According to HSE06 (VASP, on a learned potential's structure, mesh: 2), B hopping along Si⁰-Si³⁺-O at a Si(001)/SiO2 interface, model A (entry 5: Si-Si 2.33 Å, Si-O-Si 131°) with charge +1 has a final-state energy relative to the initial state of the hop of -0.700 eV.